First-principles data

Q: What does harmonic transition-state theory on r2SCAN+rVV10//rev-vdW-DF2 give for the elementary step C2H5* + * → C2H4* + H* on Ir(111) (remark: the same calculation in rev-vdW-DF2 missed its lab check on barriers)?
A: The log10 of the forward rate constant in s⁻¹ (200 °C) is 9.7, the log10 of the forward rate constant in s⁻¹ (300 °C) is 10.2, the log10 of the forward rate constant in s⁻¹ (400 °C) is 10.6 and the log10 of the backward rate constant in s⁻¹ (300 °C, per site at unit coverages) is 6.5.

Task: estimate the harmonic transition-state theory on r2SCAN+rVV10//rev-vdW-DF2 result for the reaction Ti(CH3CH(CH2)CH3)Br3* → Ti(CH3C(CH2)CH3)Br3* + H* on Al-terminated γ-TiAl(110) (remark: the same calculation in rev-vdW-DF2 missed its lab check on barriers; the slab's lower magnetic state isn't used; further bonds break past the saddle).
Answer: log10 of the forward rate constant in s⁻¹ (200 °C) 5.3, log10 of the forward rate constant in s⁻¹ (300 °C) 6.6, log10 of the forward rate constant in s⁻¹ (400 °C) 7.6 and log10 of the backward rate constant in s⁻¹ (300 °C, per site at unit coverages) 7.5

Task: estimate the harmonic transition-state theory on r2SCAN+rVV10//rev-vdW-DF2 result for the elementary step MoO2F* + * → MoO2* + F* on Mo(110) (remark: the same calculation in rev-vdW-DF2 missed its lab check on barriers).
Answer: log10 of the forward rate constant in s⁻¹ (200 °C) 5.2, log10 of the forward rate constant in s⁻¹ (300 °C) 6.4, log10 of the forward rate constant in s⁻¹ (400 °C) 7.2 and log10 of the backward rate constant in s⁻¹ (300 °C, per site at unit coverages) 7.1

Task: estimate the harmonic transition-state theory on RPBE//rev-vdW-DF2 result for CH3NCH2* → CH2NCH2* + H* on the Mo/Si-terminated (110) surface of tetragonal MoSi2.
Answer: log10 of the forward rate constant in s⁻¹ (200 °C) 3.2, log10 of the forward rate constant in s⁻¹ (300 °C) 4.9, log10 of the forward rate constant in s⁻¹ (400 °C) 6.1, log10 of the backward rate constant in s⁻¹ (300 °C, per site at unit coverages) 8.8 and log10 of the reaction probability per collision from the gas (300 °C) -4.9

Q: What does harmonic transition-state theory on RPBE//rev-vdW-DF2 give for the elementary step HCO* + * → CO* + H* on Ru(0001) (remark: no saddle, as the path falls straight to the products)?
A: The log10 of the forward rate constant in s⁻¹ (200 °C) is 13.0, the log10 of the forward rate constant in s⁻¹ (300 °C) is 13.1, the log10 of the forward rate constant in s⁻¹ (400 °C) is 13.1 and the log10 of the backward rate constant in s⁻¹ (300 °C, per site at unit coverages) is 0.1.

Q: What does harmonic transition-state theory on rev-vdW-DF2 give for CHCHCHCHCHCH* dissociation to 2 CHCHCH* on Cu(111) (remark: this method missed its lab check on barriers)?
A: The log10 of the forward rate constant in s⁻¹ (200 °C) is -3.3, the log10 of the forward rate constant in s⁻¹ (300 °C) is -0.4, the log10 of the forward rate constant in s⁻¹ (400 °C) is 1.7 and the log10 of the backward rate constant in s⁻¹ (300 °C, per site at unit coverages) is 9.2.

Q: What does harmonic transition-state theory on optB88-vdW//rev-vdW-DF2 give for the bond-breaking step that turns adsorbed CH3I into adsorbed CH3 plus iodine adatom on Al/Rh-terminated RhAl(110) (remark: the same calculation in rev-vdW-DF2 missed its lab check on barriers)?
A: The log10 of the forward rate constant in s⁻¹ (200 °C) is 6.3, the log10 of the forward rate constant in s⁻¹ (300 °C) is 7.5, the log10 of the forward rate constant in s⁻¹ (400 °C) is 8.3, the log10 of the backward rate constant in s⁻¹ (300 °C, per site at unit coverages) is -2.1 and the log10 of the reaction probability per collision from the gas (300 °C) is -0.4.

Q: What does harmonic transition-state theory on r2SCAN+rVV10//rev-vdW-DF2 give for the bond-breaking step that turns adsorbed SiCl2F2 into adsorbed SiClF2 plus chlorine adatom on Ni/Si-terminated NiSi(111) (remark: the same calculation in rev-vdW-DF2 missed its lab check on barriers)?
A: The log10 of the forward rate constant in s⁻¹ (200 °C) is 5.3, the log10 of the forward rate constant in s⁻¹ (300 °C) is 6.5, the log10 of the forward rate constant in s⁻¹ (400 °C) is 7.3, the log10 of the backward rate constant in s⁻¹ (300 °C, per site at unit coverages) is -6.6 and the log10 of the reaction probability per collision from the gas (300 °C) is -6.7.

Task: estimate the harmonic transition-state theory on optB88-vdW//rev-vdW-DF2 result for the reaction Ti(CH3CH(CH3)O)2* → Ti(CH3CH(CH3)O)* + CH3CH(CH3)O* on Al-terminated Al3Ti(110) (remark: the same calculation in rev-vdW-DF2 missed its lab check on barriers; the program warned about an electronic state).
Answer: log10 of the forward rate constant in s⁻¹ (200 °C) 0.8, log10 of the forward rate constant in s⁻¹ (300 °C) 2.9, log10 of the forward rate constant in s⁻¹ (400 °C) 4.4 and log10 of the backward rate constant in s⁻¹ (300 °C, per site at unit coverages) 9.6

Q: What does harmonic transition-state theory on r2SCAN+rVV10//rev-vdW-DF2 give for CHNH(a) → HCN(a) + H(a) on the Al-terminated (110) face of Al3Ta (remark: the same calculation in rev-vdW-DF2 missed its lab check on barriers)?
A: The log10 of the forward rate constant in s⁻¹ (200 °C) is -1.9, the log10 of the forward rate constant in s⁻¹ (300 °C) is 0.7, the log10 of the forward rate constant in s⁻¹ (400 °C) is 2.5 and the log10 of the backward rate constant in s⁻¹ (300 °C, per site at unit coverages) is 4.5.

Task: estimate the harmonic transition-state theory on r2SCAN+rVV10//rev-vdW-DF2 result for the bond-breaking step that turns adsorbed CH2CH into adsorbed CH2C plus hydrogen adatom on N/Ti-terminated TiN(100) (remark: the same calculation in rev-vdW-DF2 missed its lab check on barriers).
Answer: log10 of the forward rate constant in s⁻¹ (200 °C) -0.4, log10 of the forward rate constant in s⁻¹ (300 °C) 1.7, log10 of the forward rate constant in s⁻¹ (400 °C) 3.1 and log10 of the backward rate constant in s⁻¹ (300 °C, per site at unit coverages) 9.4

Q: What does harmonic transition-state theory on optB88-vdW//rev-vdW-DF2 give for the H-elimination step cyclo[C(CH2)CHCHCHCH]* → cyclo[C(CH)CHCHCHCH]* + H* on an Rh(211) slab (remark: the same calculation in rev-vdW-DF2 missed its lab check on barriers)?
A: The log10 of the forward rate constant in s⁻¹ (200 °C) is 4.8, the log10 of the forward rate constant in s⁻¹ (300 °C) is 6.2, the log10 of the forward rate constant in s⁻¹ (400 °C) is 7.1, the log10 of the backward rate constant in s⁻¹ (300 °C, per site at unit coverages) is 8.7 and the log10 of the reaction probability per collision from the gas (300 °C) is 0.0.

Task: estimate the harmonic transition-state theory on RPBE//rev-vdW-DF2 result for the conversion of Ta(NH)F3* + H* to Ta(NH)F2* + HF* on the N termination of ε-TaN(10-11) (remark: only an estimate, as no saddle converged; a reactant or product has no intact minimum).
Answer: log10 of the forward rate constant in s⁻¹ (200 °C, per site at unit coverages) -17.9, log10 of the forward rate constant in s⁻¹ (300 °C, per site at unit coverages) -12.3 and log10 of the forward rate constant in s⁻¹ (400 °C, per site at unit coverages) -8.4

Task: estimate the harmonic transition-state theory on optB88-vdW//rev-vdW-DF2 result for SiI3CH3* → CH3* + SiI3* on the Si-terminated C49-TiSi2(021) surface (a < c < b) (remark: the same calculation in rev-vdW-DF2 missed its lab check on barriers; a lower path, on which other bonds change too, may exist; only an estimate, as no saddle converged).
Answer: log10 of the forward rate constant in s⁻¹ (200 °C) 6.3, log10 of the forward rate constant in s⁻¹ (300 °C) 7.5, log10 of the forward rate constant in s⁻¹ (400 °C) 8.4 and log10 of the reaction probability per collision from the gas (300 °C) -4.4

Task: estimate the harmonic transition-state theory on rev-vdW-DF2 result for decomposition of surface-bound SiClI2 to SiClI* and I* on Ru/Si-terminated CsCl-type RuSi (110) (remark: this method missed its lab check on barriers).
Answer: log10 of the forward rate constant in s⁻¹ (200 °C) 7.5, log10 of the forward rate constant in s⁻¹ (300 °C) 8.4, log10 of the forward rate constant in s⁻¹ (400 °C) 9.0 and log10 of the backward rate constant in s⁻¹ (300 °C, per site at unit coverages) 8.7

Task: estimate the harmonic transition-state theory on RPBE//rev-vdW-DF2 result for the surface reaction CH3N(CH)CH2CN(CH3)CH3* + O* ⟶ CH3N(C)CH2CN(CH3)CH3* + OH* on the Ni(111) slab (remark: a lower path, on which other bonds change too, may exist).
Answer: log10 of the forward rate constant in s⁻¹ (200 °C, per site at unit coverages) 2.7, log10 of the forward rate constant in s⁻¹ (300 °C, per site at unit coverages) 4.6, log10 of the forward rate constant in s⁻¹ (400 °C, per site at unit coverages) 6.0 and log10 of the backward rate constant in s⁻¹ (300 °C, per site at unit coverages) 0.4

Q: What does harmonic transition-state theory on r2SCAN+rVV10//rev-vdW-DF2 give for the elementary step SiH2* → SiH* + H* on the Si-terminated (011) surface of IrSi (axes b < a < c) (remark: the same calculation in rev-vdW-DF2 missed its lab check on barriers; no saddle, as the path falls straight to the products)?
A: The log10 of the forward rate constant in s⁻¹ (200 °C) is 9.2, the log10 of the forward rate constant in s⁻¹ (300 °C) is 9.8, the log10 of the forward rate constant in s⁻¹ (400 °C) is 10.2 and the log10 of the backward rate constant in s⁻¹ (300 °C, per site at unit coverages) is 9.4.